Computed values

Within r2SCAN meta-GGA, LaIr2Ge2 (I4/mmm) is found to have an electrons per atom (filled shells, Ge 4s) of 1.3, a band centre from the Fermi level (filled shells, Ge 4s) of -9.83 eV, an electrons per atom (filled shells, Ge 4p) of 2.7 and a band centre from the Fermi level (filled shells, Ge 4p) of -4.26 eV. ZrTi3C2Sb2 (P3m1) was studied in r2SCAN meta-GGA, where its electrons per atom (filled shells, Zr 4d) equals 3.1, its electrons per atom (filled shells, Ti 3d) equals 2.9, its band centre from the Fermi level (filled shells, Ti 3d) equals -2.52 eV, its electrons per atom (filled shells, C 2p) equals 3.4, its band centre from the Fermi level (filled shells, C 2p) equals -3.51 eV and its electrons per atom (filled shells, Sb 5s) equals 1.6. C4H4CdCl2N6 (C2/c) was studied in r2SCAN+rVV10, where its electrons per atom (filled shells, H 1s) equals 0.7, its band centre from the valence band top (filled shells, H 1s) equals -7.14 eV, its electrons per atom (filled shells, Cl 3p) equals 5.7 and its band centre from the valence band top (filled shells, Cl 3p) equals -1.11 eV. Within r2SCAN meta-GGA, Ni2Pd3Pt2 (C2/m) is found to have an electrons per atom (filled shells, Ni 3d) of 8.6, a band centre from the Fermi level (filled shells, Ni 3d) of -2.26 eV, an electrons per atom (filled shells, Pd 4d) of 9.3, a band centre from the Fermi level (filled shells, Pd 4d) of -2.95 eV, an electrons per atom (filled shells, Pt 5d) of 9.0 and a band centre from the Fermi level (filled shells, Pt 5d) of -3.17 eV. Within r2SCAN meta-GGA, La3Au4Zn2 (C2/m) is found to have an electrons per atom (filled shells, La 5d) of 2.4, a band centre from the Fermi level (filled shells, La 5d) of -2.48 eV, an electrons per atom (filled shells, La 4f) of 0.2, a band centre from the Fermi level (filled shells, La 4f) of -1.99 eV, an electrons per atom (filled shells, Au 5d) of 9.6 and a band centre from the Fermi level (filled shells, Au 5d) of -4.87 eV. Within r2SCAN meta-GGA, barium metatantalate (Pmma) is found to have an electrons per atom (filled shells, Ba 5p) of 5.9, a band centre from the valence band top (filled shells, Ba 5p) of -11.07 eV, an electrons per atom (filled shells, Ta 5d) of 2.3, a band centre from the valence band top (filled shells, Ta 5d) of -3.90 eV, an electrons per atom (filled shells, O 2p) of 5.0 and a band centre from the valence band top (filled shells, O 2p) of -2.44 eV. Within r2SCAN meta-GGA, YMgZr (Pmmn) is found to have an electrons per atom (filled shells, Y 4d) of 2.4, a band centre from the Fermi level (filled shells, Y 4d) of -1.28 eV, an electrons per atom (filled shells, Zr 4d) of 3.1 and a band centre from the Fermi level (filled shells, Zr 4d) of -1.18 eV. RbNbI6 (C2/c) was studied in r2SCAN+rVV10, where its electrons per atom (filled shells, Rb 4p) equals 6.0, its band centre from the valence band top (filled shells, Rb 4p) equals -10.66 eV, its electrons per atom (filled shells, Nb 4d) equals 3.9, its electrons per atom (filled shells, I 5p) equals 5.2 and its band centre from the valence band top (filled shells, I 5p) equals -1.91 eV.